Ti2NbSn (P42/mmc), Hf substituting for Nb, 1 in 8
functional: HSE06
N(E) within ~0.4 eV of EF: 0.957 states/eV per atom